DFT results

r2SCAN predicts that N4Sc3Zr [Pm-3m, cubic] has a mass density of 5.09 g/cc, an energy above the lowest-energy combination of other phases of -5 meV atom⁻¹, an E_coh of 6.78 eV per atom and a D(EF) of 0.13 per eV per atom. r2SCAN gives Ag8Hf16NiTe7 [P4mm, tetragonal] a mass density of 10.87 g/cc, an energy above the lowest-energy combination of other phases of 64 meV atom⁻¹, an E_coh of 4.96 eV per atom and a D(EF) of 0.28 per eV per atom. r2SCAN predicts that CaCu2SnSe4 [I-4] has a mass density of 4.82 g/cc, an energy above the lowest-energy combination of other phases of 126 meV atom⁻¹ and an E_coh of 3.63 eV per atom. PBEsol gives GaNi4Si7 [P-43m, cubic] a mass density of 5.29 g/cc, an energy above the lowest-energy combination of other phases of -8 meV atom⁻¹ and a D(EF) of 0.24 per eV per atom. r2SCAN predicts that CaHf4N6 [P2/m, monoclinic] has a mass density of 9.23 g/cc, an energy above the lowest-energy combination of other phases of 35 meV atom⁻¹ and an E_coh of 6.95 eV per atom. r2SCAN predicts that Sc2Th3N6 [R-3c] has a mass density of 9.11 g/cc and an E_coh of 6.85 eV per atom. r2SCAN+D4 predicts that S3Sb3Se [P-1, triclinic] has a mass density of 4.56 g/cc, an energy above the lowest-energy combination of other phases of 94 meV atom⁻¹ and a D(EF) of 0.15 per eV per atom. r2SCAN gives N4NaTaZr2 [R-3m, rhombohedral] a mass density of 7.51 g/cc, an energy above the lowest-energy combination of other phases of 96 meV atom⁻¹, an E_coh of 6.39 eV per atom and a D(EF) of 0.14 per eV per atom. r2SCAN+rVV10 predicts that AlNa2Ni2Rh2Si3 [P4mm, tetragonal] has a mass density of 5.12 g/cc, an energy above the lowest-energy combination of other phases of 118 meV atom⁻¹, an E_coh of 4.67 eV per atom and a D(EF) of 0.41 per eV per atom. r2SCAN gives SrSiO3 [P-1] a mass density of 3.66 g/cc, an energy above the lowest-energy combination of other phases of 38 meV atom⁻¹ and an E_coh of 6.23 eV per atom. In experiments on SrSiO3 (monoclinic, C2/c), the density is 3.65 g/cm³. r2SCAN gives BiCuOS (bismuth copper oxysulfide) [P4/nmm, tetragonal] a mass density of 8.29 g/cc, an energy above the lowest-energy combination of other phases of -27 meV atom⁻¹ and an E_coh of 3.76 eV per atom. r2SCAN+U predicts that FeO6Ti2V [P1, triclinic] has a mass density of 4.69 g/cc and an energy above the lowest-energy combination of other phases of 23 meV atom⁻¹. r2SCAN predicts that Fe2MnNb2Si [Cmcm, orthorhombic] has a mass density of 7.85 g/cc, an E_coh of 5.37 eV per atom and a D(EF) of 0.565 per eV per atom. r2SCAN gives AgNb3S6 [P63/mcm, hexagonal] a mass density of 4.84 g/cc, an energy above the lowest-energy combination of other phases of -3 meV atom⁻¹, an E_coh of 5.11 eV per atom and a D(EF) of 0.59 per eV per atom. r2SCAN gives CsPdSe [P21/c, monoclinic] a mass density of 5.60 g/cc, an energy above the lowest-energy combination of other phases of 46 meV atom⁻¹ and an E_coh of 3.27 eV per atom. r2SCAN predicts that Mg2Be3(PO4)3(OH)·6H2O [P63, hexagonal] has a mass density of 2.34 g/cc, an energy above the lowest-energy combination of other phases of -3 meV atom⁻¹ and an E_coh of 4.70 eV per atom. r2SCAN+rVV10 gives PbTe4Y2 [R-3m, rhombohedral] a mass density of 6.13 g/cc and an E_coh of 4.39 eV per atom. r2SCAN+rVV10 gives Ba2Ge3Si [P-3m1] a mass density of 5.35 g/cc, an energy above the lowest-energy combination of other phases of 21 meV atom⁻¹, an E_coh of 4.15 eV per atom and a D(EF) of 0.14 per eV per atom. r2SCAN gives CuTa2O6 [P1] a mass density of 7.95 g/cc, an energy above the lowest-energy combination of other phases of 59 meV atom⁻¹ and an E_coh of 6.58 eV per atom. r2SCAN gives COSc2 [I41/amd, tetragonal] a mass density of 4.12 g/cc, an E_coh of 6.77 eV per atom and a D(EF) of 0.031 per eV per atom. r2SCAN+U gives InVO3 [Pnma] a mass density of 6.54 g/cc and an energy above the lowest-energy combination of other phases of 56 meV atom⁻¹. r2SCAN predicts that Ce2O7Tl2 [Fd-3m, cubic] has a mass density of 8.47 g/cc, an energy above the lowest-energy combination of other phases of 159 meV atom⁻¹ and an E_coh of 5.13 eV per atom. r2SCAN predicts that 4H-barium ruthenium trioxide [P63/mmc, hexagonal] has a mass density of 6.97 g/cc, an energy above the lowest-energy combination of other phases of -29 meV atom⁻¹, an E_coh of 5.42 eV per atom and a D(EF) of 0.33 per eV per atom. r2SCAN predicts that GeTeZr [P4/nmm, tetragonal] has a mass density of 6.76 g/cc, an energy above the lowest-energy combination of other phases of -49 meV atom⁻¹, an E_coh of 4.84 eV per atom and a D(EF) of 0.22 per eV per atom. Experimentally, it has a density of 7.66 g/cm³ (tetragonal, X-ray density).